PBE gives a two-dimensional crystal of VHfS2Se2 (remark: doubtful) a WF of 5.5 eV.

LDA predicts that a two-dimensional crystal of Zr3SSe2Te3 (remark: doubtful) has a WF of 5.3 eV.

LDA predicts that a two-dimensional crystal of ZrSnSe4 (uniaxial ΔL/L0 = +2.4% along the in-plane direction orthogonal to a shortest lattice vector) has a WF of 6.0 eV.

PBE gives a two-dimensional crystal of TaS2 a WF of 5.9 eV.

r2SCAN predicts that a two-dimensional crystal of NbSe2 (+2.4% in-plane biaxial strain) has a WF of 5.8 eV.

PBE predicts that a two-dimensional crystal of TaSe2 has a WF of 5.4 eV.

r2SCAN predicts that a two-dimensional crystal of VTe2 (remark: doubtful) has a WF of 4.6 eV.

LDA predicts that a two-dimensional crystal of C (+1.2% in-plane biaxial strain) (remark: doubtful) has a WF of 4.7 eV.

PBEsol gives a two-dimensional crystal of TiPS4 (at the lattice parameters of CrPS4) a WF of 4.9 eV.

PBE gives a two-dimensional crystal of HfBiCl (+2% in-plane biaxial strain) (remark: doubtful) a WF of 3.8 eV.

PBEsol gives a two-dimensional crystal of WNbTe4 (+1% in-plane biaxial strain) a WF of 4.8 eV.

revPBE predicts that a two-dimensional crystal of CrNbSe4 (+1.2% in-plane biaxial strain) (remark: doubtful) has a WF of 5.5 eV.